GFN1-xTB (tight binding) run on ordered AgBr0.75Cl0.25 [No. 221] finished: energy of mixing ΔE_mix (reference states: AgCl and AgBr, both in space group Fm-3m) = -4.794 meV atom⁻¹
DFT (LDA) run on Ag2BrCl [P4/mmm] finished: energy of mixing ΔE_mix (reference states: AgCl and AgBr, both in space group Fm-3m) = 9.678 meV atom⁻¹